Simulation summary

Formula & System & Method & Remark & Indium-115 quadrupolar coupling C_Q [MHz] \\
\hline
amorphous InGaZnO4 cooled from the melt at 270 K/ps & In atom (bonded to 6 O at 2.06 to 2.30 Å), pristine structure from quench run 2 & HSE06 on r2SCAN geometries & such values missed their lab check, which had only other elements; a learned potential made the glass & 191 \\